| formula | system | method | remark | transition level above valence band of 4H-SiC (+2/+1) [eV] | transition level above valence band of 4H-SiC (+1/0) [eV] | transition level above valence band of 4H-SiC (0/-1) [eV] | transition level above valence band of 4H-SiC (-1/-2) [eV] |
|---|---|---|---|---|---|---|---|
| C at an interstitial site near the interface between (11-20)-oriented 4H-SiC and its SiO2 overlayer | 6.3 Å into the 4H-SiC from interface 2, bonded to 1 C + 2 Si at charge +2, bonded to 1 C + 3 Si at charge -2 | r2SCAN | one site in one model; the same calculation in HSE06 missed its lab check | 0.58 | 1.19 | 2.04 | 2.38 |